Simulation summary

Crystal, Space group, System, Method, Formation energy [eV]
Sc3TiN4, Cmmm, "neutral Ti on the Sc site (Ti_{Sc}) (site 1 of 2), 32-atom cell, from the pure elements", r2SCAN+rVV10, 0.82